Simulation summary

| compound | space group | system | method | remark | result | observed |
|---|---|---|---|---|---|---|
| Sc6Ga2N | Fm-3m, cubic | - | DFT-r2SCAN | the magnetic order is undecided | maximum local magnetic moment 0.08 μB; μ_0M 0.08 T; modulus of the electron spin polarization P(E_F) 4 %; min(E_non-FM) − E_FM 1 meV per magnetic atom | - |
| perovskite YScO3 | - | - | r2SCAN+rVV10 | - | ρ 4.97 g/cc; formation energy with respect to competing phases 3 meV/atom; atomization energy per atom 7.34 eV atom⁻¹ | density = 4.931 g/cm³ (perovskite, from unit-cell volume) |
| 1T-PtS2 | - | neutral missing sulfur atom, sulfur-rich environment | r2SCANh | - | formation enthalpy 2.10 eV | - |
| CaFe2O4-type SrY2O4 | - | - | r2SCAN+rVV10 | - | magnetic moment 0.00 μB/atom | - |
| BaNbMo2Te3 | P2_1/m, monoclinic | - | DFT-r2SCAN | - | bulk modulus B 51 GPa | - |
| Mg4PdIn8Sn3As16 | I-4m2 | - | DFT-r2SCAN | - | calculated band gap E_g 0.00 eV | - |
| ScTi2N2(103) | Immm, orthorhombic | - | RPBE | on (103), nearest to Ti | RPBE activation energy for N2 dissociation from the gas phase 0.01 eV | - |
| YHfN2(10-17) | R-3m, rhombohedral | - | DFT-PBEsol | - | WF 2.49 eV | - |
| MoZn6 | Fm-3m, cubic | - | DFT-r2SCAN | - | cell volume per atom 15.8 Å3/atom | - |
| Ba15ZnZr10O35 | I-4, tetragonal | NSP calculation | DFT-r2SCAN | - | ρ 6.08 g/cc; atomization energy per atom 6.44 eV atom⁻¹ | - |
| LiPd2Bi | Fm-3m, cubic | - | DFT-r2SCAN | - | formation enthalpy -0.42 eV atom⁻¹ | - |
| Sr2FeWO6 | P21/c | gap: HSE06, wavelength: 589, thickness: 500 | r2SCAN+U with independent particles and HSE06's gap, where absorption reaches 1 per μm | - | photon energy at which the absorption coefficient reaches 1 μm⁻¹ 2.14 eV | - |